Crystal	Symmetry	Method	Fermi-level DOS including spin-orbit effects [per eV per atom]
Sr2Pd6GeBi	C2/m	r²SCAN	0.42